rev-vdW-DF2 gives the transition state for O diffusion into the Si-terminated tetragonal WSi2(112) surface (the most weakly bound atom of an adsorbed layer of 4.8 O atoms/nm² (4 per cell), with the others left on the surface, between its most stable site up to 2.15 Å deep and that 2.15 to 4.3 Å deep) a largest shift in a host atom's position caused by all oxygen atoms in the cell of 0.84 Å and an E_strain of the host lattice (whole cell, due to all O atoms) of 3.22 eV.

rev-vdW-DF2 gives the saddle point for O migration into the Sc-terminated (010) surface of ScSi (axes c < a < b, the most weakly bound atom of an adsorbed layer of 10.3 O atoms/nm² (6 per cell), with the others left on the surface, between its most stable site on the surface and that up to 2.15 Å deep) (remark: the saddle leads to a state with another adatom moved) a largest shift in a host atom's position caused by all oxygen atoms in the cell of 1.11 Å and an E_strain of the host lattice (whole cell, due to all O atoms) of 3.53 eV.

rev-vdW-DF2 gives the transition state for diffusion of F into the Co/Si-terminated CoSi2(110) surface (1.2 F atoms/nm², between its most stable site up to 2.15 Å deep and that 2.15 to 4.3 Å deep) a largest atomic displacement in the host lattice of 0.84 Å and a strain energy in the host matrix of 2.79 eV.

rev-vdW-DF2 gives Al-terminated Al3Ta(110) with subsurface interstitial S (1.4 S atoms/nm², most stable site 2.15 to 5 Å deep) (remark: metastable, as a structure with a displaced host atom lies over 1 eV lower) a largest atomic displacement in the host lattice of 0.64 Å and a strain energy in the host matrix of 3.06 eV.

rev-vdW-DF2 predicts that the transition state for O penetration into the W(110) surface (the most weakly bound atom of an adsorbed layer of 5.3 O atoms/nm² (3 per cell), with the others left on the surface, between its most stable site on the surface and that up to 2.15 Å deep) (remark: the saddle leads to a state with another adatom moved) has a largest shift in a host atom's position caused by all oxygen atoms in the cell of 0.59 Å and an E_strain of the host lattice (whole cell, due to all O atoms) of 2.24 eV.

rev-vdW-DF2 gives atomic oxygen on the stepped (211) surface of rhodium (1.4 O atoms/nm², most stable site) a largest atomic displacement in the host lattice of 0.12 Å and a strain energy in the host matrix of 0.16 eV.

rev-vdW-DF2 predicts that the transition state for diffusion of N into the Mo(100) surface (1.3 N atoms/nm², between its most stable site on the surface and that up to 2.15 Å deep) has a largest atomic displacement in the host lattice of 0.41 Å and a strain energy in the host matrix of 1.46 eV.

rev-vdW-DF2 gives sub-surface interstitial N below Ni(111) in its ferromagnetic state (2.1 N atoms/nm², most stable site 2.15 to 4.3 Å deep) a largest atomic displacement in the host lattice of 0.16 Å and a strain energy in the host matrix of 0.41 eV.

rev-vdW-DF2 predicts that the transition state for diffusion of O into the Si-terminated ZrSi2(021) surface (axes c < a < b, 1.6 O atoms/nm², between its most stable site on the surface and that up to 2.58 Å deep) has a largest atomic displacement in the host lattice of 0.43 Å and a strain energy in the host matrix of 1.07 eV.

rev-vdW-DF2 predicts that the transition state for diffusion of O into the Si/Ti-terminated TiSi(210) surface (axes b < c < a, the most weakly bound atom of an adsorbed layer of 10.3 O atoms/nm² (10 per cell), with the others left on the surface, between its most stable site up to 2.15 Å deep and that 2.15 to 4.3 Å deep) has a largest shift in a host atom's position caused by all oxygen atoms in the cell of 0.57 Å and an E_strain of the host lattice (whole cell, due to all O atoms) of 5.03 eV.

rev-vdW-DF2 predicts that H occupying an interstitial site under the N-terminated (10-11) surface of epsilon-TaN (the most weakly bound atom of an adsorbed layer of 9.5 H atoms/nm² (8 per cell), with the others left on the surface, most stable site 2.15 to 4.3 Å deep) has a largest shift in a host atom's position caused by all hydrogen atoms in the cell of 0.14 Å and an E_strain of the host lattice (whole cell, due to all H atoms) of 0.77 eV.